With vdW-DF-C09, we obtain for Cu1 Sr2 (#58) a Debye temperature (elastic) of 124.3 K.
Calculations on In1 Pd1 Zr2 (#123) with PBEsol yield a Debye temperature (elastic) of 289.2 K.
Calculations on Ga2AlN2P (Imm2) with PBEsol yield a Debye temperature (elastic) of 575.5 K.
With PBEsol, we obtain for Be1 Cd1 Se2 (#122) a Debye temperature (elastic) of 277.8 K.
Calculations on B4 Nb1 Ta2 Zr1 (#25) with PBEsol yield a Debye temperature (elastic) of 629.0 K.
With HSE06, we obtain for B2 Ba1 Hf1 O6 (#148) a Debye temperature (elastic) of 395.6 K.
With rVV10, we obtain for Pt1 S2 Sn1 Te2 (#10) (remark: doubtful: it relaxed to a cell whose proportions differ from the given one's by over 8%) a Debye temperature (elastic) of 192.3 K.
Calculations on Hf1 O4 Sn1 (#47) with PBEsol yield a Debye temperature (elastic) of 498.0 K.
With PET-MAD-S 1.6+D3(BJ) (machine-learned potential), we obtain for Al2 In3 P5 (#44) a Debye temperature (elastic) of 351.5 K.
With optPBE-vdW, we obtain for Cu1 Hf1 Ir2 (#123) a Debye temperature (elastic) of 323.8 K.
Calculations on Li2AcBSe4 (I-42m) with PBEsol yield a Debye temperature (elastic) of 274.1 K.
Calculations on HgZn3S2Se2 (P3m1) with PBEsol yield a Debye temperature (elastic) of 248.9 K.
Calculations on In3AsO4 (P63) with HSE06 yield a Debye temperature (elastic) of 172.5 K.
With PBEsol, we obtain for C2 Hf1 Ta1 (#160) a Debye temperature (elastic) of 501.8 K.
With HSE06, we obtain for Al2 Mo1 Ti2 (#12) a Debye temperature (elastic) of 520.0 K.
Calculations on C2 Ge3 Sn1 (#156) with PBEsol yield a Debye temperature (elastic) of 381.7 K.